{"formula": "LiInO₂", "sg": "R-3m", "case": "uniaxial [0001] strain of -0.75%", "xc": "DFT-PBEsol", "frequency of the lowest Γ-point optical mode (negative values denote imaginary frequencies) [cm⁻¹]": 121.9}
{"formula": "BaMgCd₂O₄", "sg": "P4/mmm", "xc": "MACE-MPA-0 (machine-learned potential)", "frequency of the lowest Γ-point optical mode (negative values denote imaginary frequencies) [cm⁻¹]": -225.6}
{"formula": "Y₃Si₂Cl", "sg": "P-3m1", "xc": "PET-OMAD-S (machine-learned potential)", "frequency of the lowest Γ-point optical mode (negative values denote imaginary frequencies) [cm⁻¹]": 90.92}
{"formula": "HfSSe", "sg": "C2/m", "xc": "PET-MAD-S 1.6+D3(BJ) (machine-learned potential)", "frequency of the lowest Γ-point optical mode (negative values denote imaginary frequencies) [cm⁻¹]": 56.08}
{"formula": "ReO3-type WO₃", "case": "uniaxial [110] strain of -1%", "xc": "DFT-PBE", "frequency of the lowest Γ-point optical mode (negative values denote imaginary frequencies) [cm⁻¹]": -310.2}
{"formula": "WN", "sg": "P6₃/mmc", "xc": "MACE-MPA-0 (machine-learned potential)", "frequency of the lowest Γ-point optical mode (negative values denote imaginary frequencies) [cm⁻¹]": 116.8}
{"formula": "ordered Ge₀.₂₅Si₀.₇₅", "sg": "P2/m", "case": "ε_biax = -1.6% in the (100) plane", "xc": "SevenNet-0 (machine-learned potential)", "frequency of the lowest Γ-point optical mode (negative values denote imaginary frequencies) [cm⁻¹]": 105.4}
{"formula": "CrSi2", "sg": "P6422", "xc": "PET-MAD-S 1.6 (machine-learned potential)", "frequency of the lowest Γ-point optical mode (negative values denote imaginary frequencies) [cm⁻¹]": 206.0}
{"formula": "Pb2CGe", "sg": "Pmn21", "xc": "MACE-MPA-0 (machine-learned potential)", "frequency of the lowest Γ-point optical mode (negative values denote imaginary frequencies) [cm⁻¹]": 32.37}
{"formula": "NbMo₃Se₈", "sg": "Pmm2", "xc": "GFN1-xTB (tight binding)", "remark": "doubtful: it relaxed to a cell whose proportions differ from the given one's by over 8%", "frequency of the lowest Γ-point optical mode (negative values denote imaginary frequencies) [cm⁻¹]": 11.90}
{"formula": "hexagonal close-packed Y", "case": "ε_biax = +2.4% in the (0001) plane", "xc": "DFT (r2SCAN)", "frequency of the lowest Γ-point optical mode (negative values denote imaginary frequencies) [cm⁻¹]": 90.24}
{"formula": "ordered In₀.₅Ga₀.₅P₀.₅Sb₀.₅", "sg": "R3m", "case": "ε_biax = -1.5% in the (0001) plane", "xc": "DFT-PBEsol", "frequency of the lowest Γ-point optical mode (negative values denote imaginary frequencies) [cm⁻¹]": 46.60}